Calculated properties

According to ωB97M-V/C-PCM//B3LYP-D4, Si–O bond cleavage in Si(OH)3-OSi(OH)3 (SiO2 cluster model) by acetic acid in aqueous solution (associative pathway, 3 additional explicit waters, etchant concentration 1 mol/L) (remark: this method missed its lab check) has a largest free energy barrier at 25 °C measured from the reactants or any preceding minimum of 71.6 kJ/mol and a log10(k_Eyring/s⁻¹) per bond at 25 °C with 1 mol/L etchant of 0.2.
According to RPBE//r2SCAN+rVV10, the reaction Si* + F* + Ga(NMe2)3(g) → Si(NMe2)* + GaF(NMe2)2(g) at a top Si atom (originally bonded to 3 O and 1 F) on α-cristobalite SiO2(101) at a surface fluorine density of 4.9 nm⁻² (simulation cell with a 1.63 nm² cross-section parallel to the surface) (remark: not checked against measurements) has a reaction energy of the ligand's uptake of 0.08 eV.
According to r2SCAN+rVV10 in VASP, SiCl2 on clean TiN(100) (undissociated, 0.86 molecules/nm²) (remark: this method missed its lab check) has an E_ad (negative values indicate attraction to the surface) of -2.62 eV.
According to RPBE, an isolated Ir adatom on Ir(111) with 0.25 ML of Al substituted into the surface layer (remark: the same calculation in r2SCAN+rVV10 missed its lab check on metal adatoms; the added element's arrangement is assumed) has an adatom adsorption energy E_ads (gas-phase atom as zero, negative if bound) of -5.075 eV.
At the transition-state theory on r2SCAN+rVV10 level, 1-hexyne adsorbed on a-HfO2 with an OH site density of 6.7 sites/nm² (cell footprint 1.19 nm²) (remark: not checked against measurements; one patch of a glass that a learned potential made) shows an Arrhenius activation energy for molecular desorption (250 °C) of 0.89 eV, a log10 A (s⁻¹), molecular desorption, 250 °C of 17.1, a log10(k_des/s⁻¹) for molecular desorption at 150 °C of 6.5, a log10(k_des/s⁻¹) for molecular desorption at 250 °C of 8.5, a log10(k_des/s⁻¹) for molecular desorption at 350 °C of 9.9 and a log10(k_des/s⁻¹) for molecular desorption at 450 °C of 10.9.
At the PBE0-D3(BJ) level, gaseous ScBr (remark: a ground state's spin is unsure) shows a relative energy of the triplet state (singlet = 0) of -11.7 kJ/mol.
At the DLPNO-CCSD(T)/CBS//B3LYP-D4 plus ωB97M-V/SMD solvation level, hydrolysis of the Si–N bond in the silicon nitride cluster model Si(NHSiH3)2(NH2)-NH2 by water in aqueous solution (in neat water with 3 additional explicit waters, associative route) (remark: this method missed its lab check) shows a relative Gibbs energy of the pre-reactive complex (25 °C, separated reactants as zero) of 19.5 kJ/mol, a Gibbs free energy of the first transition state (Si-O bond formation) relative to the separated reactants at 25 °C of 91.8 kJ/mol, a G_rel of the intermediate (adduct, 25 °C, separated reactants as reference) of -2.0 kJ/mol, a ΔG of TS2 vs. separated reactants (Si–N cleavage, 25 °C) of 2.6 kJ/mol and a relative Gibbs energy of the post-reaction complex (25 °C, separated reactants as zero) of -32.4 kJ/mol.
At the DLPNO-CCSD(T)/CBS//B3LYP-D4 plus ωB97M-V/SMD solvation level, the aqueous-phase B–O bond-breaking reaction between HF and [BF2(OH)-OH]⁻ (reactants plus 3 explicit H2O, etchant conc. 1 M, dissociative mechanism) (remark: this method missed its lab check; the change with temperature is unreliable; rough, as its top isn't a saddle) shows a log10(k_Eyring/s⁻¹) per bond at 80 °C with 1 mol/L etchant of 2.5.